Simulation summary

Calculations on gaseous AcOnBu (name: butyl acetate) with binary-encounter-Bethe (BEB) theory on Hartree-Fock orbitals with an ωB97M-V threshold yield a peak total electron-impact ionisation cross-section of 17.0 Å².